Computed values

Crystal & Symmetry & Theory & Result \\
\hline
CsLiTlSb & #160 & r²SCAN + SOC & valence-band spin-splitting energy 170 meV; conduction band spin-splitting energy 250 meV \\
BaLaAuTeSe2 & #63 & r²SCAN + SOC & valence-band spin-splitting energy 0.00 meV; linear spin-splitting coefficient for holes 0.00 eV Å; conduction band spin-splitting energy 0.00 meV; conduction-band spin-splitting coefficient α 0.00 eV Å \\
NaBeScTe3 & #63 & r²SCAN + SOC & valence-band spin-splitting energy 0.00 meV; linear spin-splitting coefficient for holes 0.00 eV Å; conduction band spin-splitting energy 0.00 meV; conduction-band spin-splitting coefficient α 0.00 eV Å \\
NaCuTiSe3 & #11 & r²SCAN + SOC & valence-band spin-splitting energy 0.00 meV; linear spin-splitting coefficient for holes 0.00 eV Å; conduction band spin-splitting energy 0.00 meV; conduction-band spin-splitting coefficient α 0.00 eV Å \\
NaTlF4 & P3121 & r²SCAN + SOC & valence-band spin-splitting energy 4 meV; conduction band spin-splitting energy 0.00 meV \\
Sr3Al2WO9 & #164 & r²SCAN + SOC & valence-band spin-splitting energy 0.00 meV; linear spin-splitting coefficient for holes 0.00 eV Å; conduction-band split-off energy 0.44 eV; conduction band spin-splitting energy 0.00 meV; conduction-band spin-splitting coefficient α 0.00 eV Å \\
C8H17B10NO & #4 & r²SCAN + SOC & valence-band spin-splitting energy 0.00 meV; conduction band spin-splitting energy 0.00 meV \\
CsKPbO3 & Cmcm & r²SCAN + SOC & valence-band spin-splitting energy 0.00 meV; linear spin-splitting coefficient for holes 0.00 eV Å; conduction band spin-splitting energy 0.00 meV; conduction-band spin-splitting coefficient α 0.00 eV Å \\